half-Heusler LiInGe
functional: PET-OMAD-S (machine-learned potential)
remark: without LO-TO splitting
top zone-centre optical mode: 258 cm⁻¹